Calculated properties

Within scalar-relativistic MP2, an isolated pair of neutral Al and Se atoms (lowest electronic state found, head-on collision, by centre-of-mass energy) (remark: not checked against measurements) is found to have a distance of closest approach (at 1000 eV) of 0.4815 Å and a distance of closest approach (at 3000 eV) of 0.3173 Å.

Within scalar-relativistic MP2, a pair of neutral Tc and Sn atoms in vacuum (lowest-energy electronic solution found, head-on encounter, energy as ECM) (remark: not checked against measurements; less sure, as one determinant describes the pair poorly) is found to have a distance of closest approach (at 1 eV) of 2.000 Å, a distance of closest approach (at 3 eV) of 1.901 Å and a distance of closest approach (at 30 eV) of 1.498 Å.

a pair of neutral B and Fe atoms in vacuum (lowest-energy electronic solution found, head-on encounter, energy as ECM) was studied in scalar-relativistic r2SCAN (remark: not checked against measurements), where its distance of closest approach (at 1 eV) equals 1.261 Å, its distance of closest approach (at 3 eV) equals 1.189 Å, its distance of closest approach (at 10 eV) equals 1.049 Å, its distance of closest approach (at 30 eV) equals 0.879 Å, its distance of closest approach (at 100 eV) equals 0.676 Å and its distance of closest approach (at 300 eV) equals 0.4956 Å.

an isolated pair of neutral Rb and Sb atoms (lowest electronic state found, head-on collision, by centre-of-mass energy) was studied in scalar-relativistic ωB97M-V (remark: not checked against measurements), where its distance of closest approach (at 1000 eV) equals 0.692 Å and its distance of closest approach (at 3000 eV) equals 0.485 Å.

Within scalar-relativistic ωB97M-V, an isolated pair of neutral Se and Rh atoms (lowest electronic state found, head-on collision, by centre-of-mass energy) (remark: not checked against measurements) is found to have a distance of closest approach (at 1 eV) of 1.741 Å, a distance of closest approach (at 3 eV) of 1.677 Å, a distance of closest approach (at 10 eV) of 1.538 Å, a distance of closest approach (at 30 eV) of 1.350 Å, a distance of closest approach (at 100 eV) of 1.111 Å and a distance of closest approach (at 300 eV) of 0.883 Å.

Within scalar-relativistic CCSD(T), a pair of neutral Li and Pt atoms in vacuum (lowest-energy electronic solution found, head-on encounter, energy as ECM) (remark: not checked against measurements) is found to have a distance of closest approach (at 300 eV) of 0.538 Å, a distance of closest approach (at 1000 eV) of 0.3551 Å and a distance of closest approach (at 3000 eV) of 0.2225 Å.

Within scalar-relativistic LDA, a pair of neutral Xe and Pt atoms in vacuum (lowest-energy electronic solution found, head-on encounter, energy as ECM) (remark: not checked against measurements; lacks spin-orbit coupling, which matters here) is found to have a distance of closest approach (at 1 eV) of 1.991 Å, a distance of closest approach (at 3 eV) of 1.899 Å, a distance of closest approach (at 10 eV) of 1.732 Å, a distance of closest approach (at 30 eV) of 1.526 Å and a distance of closest approach (at 100 eV) of 1.267 Å.

a pair of neutral Sb and Xe atoms in vacuum (lowest-energy electronic solution found, head-on encounter, energy as ECM) was studied in scalar-relativistic r2SCAN (remark: not checked against measurements), where its distance of closest approach (at 1000 eV) equals 0.746 Å and its distance of closest approach (at 3000 eV) equals 0.535 Å.

a pair of neutral C and Hg atoms in vacuum (lowest-energy electronic solution found, head-on encounter, energy as ECM) was studied in scalar-relativistic PBE0 (remark: not checked against measurements), where its distance of closest approach (at 1000 eV) equals 0.4571 Å and its distance of closest approach (at 3000 eV) equals 0.303 Å.

an isolated pair of neutral Ga and Mo atoms (lowest electronic state found, head-on collision, by centre-of-mass energy) was studied in scalar-relativistic PBE0 (remark: not checked against measurements), where its distance of closest approach (at 1 eV) equals 1.992 Å, its distance of closest approach (at 3 eV) equals 1.842 Å, its distance of closest approach (at 10 eV) equals 1.605 Å, its distance of closest approach (at 30 eV) equals 1.362 Å, its distance of closest approach (at 100 eV) equals 1.081 Å and its distance of closest approach (at 300 eV) equals 0.836 Å.

a pair of neutral Cl and Br atoms in vacuum (lowest-energy electronic solution found, head-on encounter, energy as ECM) was studied in scalar-relativistic Hartree-Fock (remark: not checked against measurements), where its distance of closest approach (at 1000 eV) equals 0.526 Å and its distance of closest approach (at 3000 eV) equals 0.3507 Å.

Within scalar-relativistic ωB97M-V, a pair of neutral Mg and Tc atoms in vacuum (lowest-energy electronic solution found, head-on encounter, energy as ECM) (remark: not checked against measurements) is found to have a distance of closest approach (at 1 eV) of 2.086 Å, a distance of closest approach (at 3 eV) of 1.831 Å, a distance of closest approach (at 10 eV) of 1.542 Å, a distance of closest approach (at 30 eV) of 1.270 Å, a distance of closest approach (at 100 eV) of 0.987 Å and a distance of closest approach (at 300 eV) of 0.728 Å.

Within scalar-relativistic Hartree-Fock, an isolated pair of neutral Sc atoms (lowest electronic state found, head-on collision, by centre-of-mass energy) (remark: not checked against measurements) is found to have a distance of closest approach (at 3000 eV) of 0.3212 Å.

a pair of neutral Kr and Ag atoms in vacuum (lowest-energy electronic solution found, head-on encounter, energy as ECM) was studied in scalar-relativistic CCSD(T) (remark: not checked against measurements), where its distance of closest approach (at 1 eV) equals 2.313 Å, its distance of closest approach (at 3 eV) equals 2.017 Å, its distance of closest approach (at 10 eV) equals 1.711 Å, its distance of closest approach (at 30 eV) equals 1.438 Å, its distance of closest approach (at 100 eV) equals 1.148 Å and its distance of closest approach (at 300 eV) equals 0.911 Å.

a pair of neutral Be and Kr atoms in vacuum (lowest-energy electronic solution found, head-on encounter, energy as ECM) was studied in scalar-relativistic Hartree-Fock (remark: not checked against measurements), where its distance of closest approach (at 1 eV) equals 2.434 Å, its distance of closest approach (at 3 eV) equals 1.831 Å, its distance of closest approach (at 10 eV) equals 1.398 Å, its distance of closest approach (at 30 eV) equals 1.097 Å, its distance of closest approach (at 100 eV) equals 0.777 Å and its distance of closest approach (at 300 eV) equals 0.533 Å.

an isolated pair of neutral Si and Ru atoms (lowest electronic state found, head-on collision, by centre-of-mass energy) was studied in scalar-relativistic MP2 (remark: not checked against measurements), where its distance of closest approach (at 30 eV) equals 1.220 Å, its distance of closest approach (at 100 eV) equals 0.993 Å, its distance of closest approach (at 300 eV) equals 0.762 Å, its distance of closest approach (at 1000 eV) equals 0.525 Å and its distance of closest approach (at 3000 eV) equals 0.355 Å.